DFT results

MnPtAl (space group P6₃/mmc) by r²SCAN -> largest atomic magnetic moment 3.96 μB, net magnetization 1.05 T, absolute spin polarisation at the Fermi level 1 %, energy of the lowest non-ferromagnetic order relative to the ferromagnetic state 5 meV per magnetic atom
ordered MnSb₀.₇₅As₀.₂₅ (space group P6₃/mmc) by r²SCAN -> ΔH_f -0.25 eV/atom
Ca4OF6 (space group P42/nmc) by r²SCAN -> total magnetic moment per atom 0.00 μB per atom
LaHf₃N₄ (space group P4/nmm), no spin by r²SCAN -> ΔH_f -1.52 eV/atom